First-principles data

HSE06 predicts that Ba3SrTaNbO9 (P3m1) has a computed minimum direct energy gap of 4.808 eV.